r2SCAN+SOC gives a neutral Pd self-interstitial in La₂PdCuGe₂ (No. 187) (pure-element reservoirs, 24-atom supercell) a defect formation energy of 0.66 eV.